DFT results

Within r2SCAN+rVV10, KTlSiSeS<sub>2</sub> (space group C2/m, No. 12) is found to have an effective hole mass parallel to b of 0.29 mₑ, a hole effective mass m<sub>h</sub>* at 5° from the (100) normal of 6.5 mₑ and a hole effective mass at 5° from the c axis of 12 mₑ. eldfellite-type NaV(SO<sub>4</sub>)<sub>2</sub> was studied in r2SCAN+U, where its conduction-band density-of-states effective mass equals 11 mₑ, its effective density of states for electrons at T = 300 K equals 9.6e+20 per cm³, its CB1–CB2 separation within the CBM spin channel equals 1.26 eV, its effective mass of holes equals 8.7 mₑ, its m<sub>h</sub>* (DOS) equals 10 mₑ and its effective density of states for holes at T = 300 K equals 8.5e+20 per cm³. Nb<sub>3</sub>VS<sub>8</sub> (space group R-3m, No. 166) was studied in r2SCAN+rVV10, where its ΔE<sub>f</sub> equals -1.2 eV/atom. Within r2SCAN+rVV10, Sn3AsTeSe (space group P21/m) is found to have an average Bader volume of Sn of 23.9 Å³, an average Bader volume of As of 27.9 Å³, an average Bader volume of Te of 36.4 Å³ and an average Bader volume of Se of 30.2 Å³. Within DFT (r2SCAN), CaAgF<sub>4</sub> (space group I4<sub>1</sub>/a, No. 88) is found to have an effective mass of electrons in the (001) plane of 20 mₑ. BaYb<sub>2</sub>NiO<sub>5</sub> (space group Immm, No. 71) was studied in r2SCAN+U, where its a-axis hole mass m<sub>h</sub>,a equals 0.75 mₑ, its m<sub>h</sub>* along c equals 2.7 mₑ and its effective hole mass parallel to b equals 4.1 mₑ. Sr<sub>2</sub>CaInO (space group P4/mmm, No. 123) was studied in r2SCAN+rVV10, where its Im ε<sub>inter</sub> at ħω = 0.5 eV equals 5.5, its Im ε<sub>inter</sub> at ħω = 0.75 eV equals 3.3, its Im ε<sub>inter</sub> at ħω = 1 eV equals 2.4, its Im ε<sub>inter</sub> at ħω = 1.25 eV equals 3.8, its Im ε<sub>inter</sub> at ħω = 1.5 eV equals 6.9 and its Im ε<sub>inter</sub> at ħω = 2 eV equals 8.8. Within DFT (r2SCAN), Zr<sub>6</sub>Ga<sub>2</sub>B (space group P-62m, No. 189) is found to have a free-carrier plasma energy without interband screening of 3.20 eV, a minimum unscreened plasma energy over polarizations of 2.12 eV, a lowest plasmon energy of 16.95 eV, a plasmonic quality factor −ε<sub>1</sub>/ε<sub>2</sub> at 633 nm of 0.19, a percentage of solar radiation absorbed by an opaque slab of 45 % and a luminous transmittance T<sub>lum</sub> for a 10 nm thin film of 29 %. BaYMn2O5 (space group P4/nmm) was studied in hybrid DFT (HSE06), where its computed bandgap energy equals 0.8 eV. Within r2SCAN+rVV10, C<sub>13</sub>H<sub>5</sub>Cl<sub>4</sub>N<sub>2</sub>S (space group P-1, No. 2) is found to have a number of electrons in occupied 2p states per C atom of 2.6, a centroid of the occupied C 2p PDOS (E<sub>VBM</sub> = 0) of -5.78 eV, a number of electrons in occupied 1s states per H atom of 0.7, a centroid of the occupied H 1s PDOS (E<sub>VBM</sub> = 0) of -6.38 eV, a number of electrons in occupied 2p states per N atom of 3.4 and a centroid of the occupied N 2p PDOS (E<sub>VBM</sub> = 0) of -4.16 eV. Within DFT (r2SCAN), PtSbAs (space group P2<sub>1</sub>/c, No. 14) is found to have a number of electrons in occupied 4s states per As atom of 1.7, an arsenic 4s band centre (filled states only, Fermi level at zero) of -11.45 eV, a number of electrons in occupied 4p states per As atom of 3.5 and an arsenic 4p band centre (filled states only, Fermi level at zero) of -3.86 eV. Within r2SCAN+rVV10, Cs<sub>2</sub>TlGeCl<sub>5</sub> (space group Cmc2<sub>1</sub>, No. 36) is found to have a mean Bader charge on cesium atoms of 0.86 e, a mean Bader charge on thallium atoms of 0.72 e, a mean Bader charge on germanium atoms of 1.15 e and a mean Bader charge on chlorine atoms of -0.72 e.